DFT results

Calculations on Os3 V1 (P6_3/mmc, hexagonal) with PBE yield an average volume per atom of 14.1 Å³/atom.